Calculated properties

Calculations on MgZn3Hg2Te6 (C2) (+1.6% biaxial strain in the (001) plane) with r²SCAN yield an atomic volume of 31.9 Å³ per atom.
Calculations on Ta3NbW2Co2 (Pmm2) (on the lattice of Ta3NbW2Ru2) with LDA yield a magnetic moment of 0.00 μB per atom.
With GGA-PBEsol, we obtain for tetragonal LaVMnP2 (No. 119) (at the lattice parameters of SrVMnP2) (remark: doubtful) a magnetic moment of 0.25 μB per atom.
Calculations on monoclinic Ca4H6BrCl (No. 12) (+1.5% [010] uniaxial strain) with MS0 yield a hole effective mass (harmonic mean over directions) of 0.311 mₑ.
With GGA-PBEsol, we obtain for monoclinic AlGaS2Se (No. 8) a heat of formation of -0.79 eV/atom.
With MS2, we obtain for tetragonal Sr2Sc2O5 (No. 123) a photon energy at which the absorption coefficient reaches 10 μm⁻¹ of 4.523 eV, a R(589 nm) of 12.43 %, a n(589 nm) of 2.089, a 589 nm extinction coefficient of 0.000, a n(193 nm) of 2.571 and a 193 nm extinction coefficient of 1.372.
Calculations on tetragonal Cd4Sb2S (No. 139) with N12 yield a density of electronic states g(E) within roughly 0.2 eV on either side of the Fermi level of 0.407 states/eV per atom.
With HSE06, we obtain for ZrCo2Si2 (I4/mmm) a calculated bandgap of 0.00 eV.